Crystal & Space group & Theory & Result \\
\hline
YZn$_{3}$ intermetallic & Cmcm & r2SCAN & unscreened Drude plasma energy 4.27 eV; minimum unscreened plasma energy over polarizations 3.90 eV; first (lowest) plasmon energy 13.10 eV; plasmonic FOM (−Re ε/Im ε) at 633 nm 0.06; solar absorptance at zero transmittance 40 %; luminous transmittance of a 10 nm thick film 23 % \\
Y$_{3}$Ni$_{2}$Cu$_{4}$ intermetallic & C2/m & r2SCAN & unscreened Drude plasma energy 4.34 eV; minimum unscreened plasma energy over polarizations 3.64 eV; first (lowest) plasmon energy 12.40 eV; plasmonic FOM (−Re ε/Im ε) at 633 nm 0.31; solar absorptance at zero transmittance 35 %; luminous transmittance of a 10 nm thick film 26 % \\
La$_{6}$Co$_{2}$Rh intermetallic & P-31m & r2SCAN+rVV10 & unscreened Drude plasma energy 3.42 eV; first (lowest) plasmon energy 10.22 eV; plasmonic FOM (−Re ε/Im ε) at 633 nm 0.06; solar absorptance at zero transmittance 41 %; luminous transmittance of a 10 nm thick film 24 %; spectral extent of optical hyperbolicity 0.00 eV \\
Ca$_{4}$AuInPb$_{2}$ intermetallic & R-3m & r2SCAN & unscreened Drude plasma energy 1.71 eV; minimum unscreened plasma energy over polarizations 1.64 eV; first (lowest) plasmon energy 11.61 eV; plasmonic FOM (−Re ε/Im ε) at 633 nm 1.3; solar absorptance at zero transmittance 29 %; luminous transmittance of a 10 nm thick film 41 % \\
Pd$_{8}$Zn$_{2}$Bi intermetallic & C2/m & r2SCAN & unscreened Drude plasma energy 4.11 eV; minimum unscreened plasma energy over polarizations 3.38 eV; plasmonic FOM (−Re ε/Im ε) at 633 nm 0.41; solar absorptance at zero transmittance 35 %; luminous transmittance of a 10 nm thick film 25 %; spectral extent of optical hyperbolicity 0.00 eV \\
Y$_{2}$Ni$_{5}$Cu$_{5}$ intermetallic & Pmmm & r2SCAN & unscreened Drude plasma energy 3.82 eV; minimum unscreened plasma energy over polarizations 3.06 eV; first (lowest) plasmon energy 12.19 eV; plasmonic FOM (−Re ε/Im ε) at 633 nm 0.54; solar absorptance at zero transmittance 34 %; luminous transmittance of a 10 nm thick film 26 % \\
Ca$_{3}$HfZr$_{2}$As$_{6}$ (calcium hafnium zirconium arsenide) & C2/m & r2SCAN & unscreened Drude plasma energy 2.10 eV; minimum unscreened plasma energy over polarizations 1.80 eV; first (lowest) plasmon energy 16.67 eV; solar absorptance at zero transmittance 58 %; luminous transmittance of a 10 nm thick film 44 %; spectral extent of optical hyperbolicity 0.00 eV \\
VCuSi$_{2}$ (vanadium copper silicide) & P4/nmm & r2SCAN & unscreened Drude plasma energy 1.60 eV; minimum unscreened plasma energy over polarizations 1.47 eV; first (lowest) plasmon energy 20.26 eV; solar absorptance at zero transmittance 47 %; luminous transmittance of a 10 nm thick film 18 %; spectral extent of optical hyperbolicity 0.00 eV \\